DFT results

N on O's site in amorphous InGaZnO4 (cooled at 270 K/ps), at an O site originally bonded to Zn at 2.00 Å, Zn at 2.00 Å, In at 2.09 Å, Ga at 2.26 Å by r2SCAN meta-GGA (remark: a learned potential made the glass; not checked against measurements, and a related check on crystals missed; a single hole may be bound too weakly; one site in one model; includes a lasting rearrangement of the glass) → transition level ε(+1/0) measured down from the CBM 0.38 eV, transition level ε(+1/0) measured from the VBM 0.78 eV